Task: estimate the r2SCAN+U result for Mn2SrF6 in C2/m, #12.
Answer: B/G ratio 2.86, longitudinal sound velocity 4.56 km s⁻¹, transverse sound velocity 2.22 km s⁻¹, mean sound velocity vm 2.50 km s⁻¹, Debye temperature 296 K and minimum lattice contribution to the thermal conductivity 0.80 W m⁻¹ K⁻¹

Task: estimate the DFT-r2SCAN result for Pt2Y2Ca in P4/mbm, #127.
Answer: Ca 3d partial density of states at the Fermi level per eV per Ca atom 0.57, Y 4d partial density of states at the Fermi level per eV per Y atom 0.95 and Pt 5d partial density of states at the Fermi level per eV per Pt atom 0.16